formula	symmetry	case	theory	spectral reflectance at 589 nm [%]	refractive index at 589 nm	absorption index k at 589 nm	refractive index at 193 nm	absorption index k at 193 nm	expt.
In$_8$N$_2$AsP$_3$Sb$_2$	C2	-	DFT (r2SCAN)	37.89	3.450	1.555	1.401	2.507	-
cubic titanium disulfide	-	shear strain of +3.38% between the [001] and [110] directions	DFT (PBEsol)	38.12	2.229	1.995	1.134	1.816	unstrained TiS2 (P-3m1): refractive index = 3.79 (at 589 nm, only one index listed)